DFT results

Task: estimate the r2SCAN result for BaCl3Mg2P3Sr3 (Cm) (remark: doubtful: it includes the strain energy of another functional's geometry).
Answer: energy of mixing from Ba4Mg2P3Cl3 and Sr4Mg2P3Cl3 in the C2/m structure -4.570 meV/atom